Computed values

Within HSE06 hybrid DFT, tetragonal CuCdF$_4$ (I4/mcm) is found to have a theoretical minimum vertical gap between the valence and conduction bands of 5.50 eV and a theoretical band gap including spin-orbit coupling of 5.13 eV. RuSi2 (Cmce) was studied in HSE06 hybrid DFT, where its theoretical minimum vertical gap between the valence and conduction bands equals 1.14 eV and its theoretical band gap including spin-orbit coupling equals 1.14 eV. monoclinic BaMg$_3$GeN$_4$ (Cm) was studied in HSE06 hybrid DFT, where its theoretical minimum vertical gap between the valence and conduction bands equals 2.78 eV, its ρ equals 4.61 g/cm^3 and its decomposition energy (negative if stable) equals 20 meV per atom. Experiment gives RuSbTe (P21/c) a band gap of 0.5 eV (thermal gap, from data above 500 K, resistivity vs temperature) and a band gap of 0.5 eV. arsenopyrite-type RuSbTe was studied in HSE06 hybrid DFT, where its theoretical minimum vertical gap between the valence and conduction bands equals 1.28 eV and its theoretical band gap including spin-orbit coupling equals 1.08 eV. tetragonal Hg$_2$CdZnS$_4$ (I-42m) was studied in HSE06 hybrid DFT, where its theoretical minimum vertical gap between the valence and conduction bands equals 1.37 eV and its theoretical band gap including spin-orbit coupling equals 1.36 eV. Within HSE06 hybrid DFT, orthorhombic Ge$_5$Te$_4$S (Imm2) is found to have a theoretical minimum vertical gap between the valence and conduction bands of 0.68 eV and a theoretical band gap including spin-orbit coupling of 0.47 eV. As measured, RbCl (Fm-3m) has a band gap of 8.2 eV (NaCl type). B1 RbCl was studied in HSE06 hybrid DFT, where its theoretical minimum vertical gap between the valence and conduction bands equals 6.35 eV. monoclinic Dy$_2$MgZrO$_6$ (P2$_1$/c) was studied in HSE06 hybrid DFT (remark: 4f levels left out), where its theoretical minimum vertical gap between the valence and conduction bands equals 6.36 eV.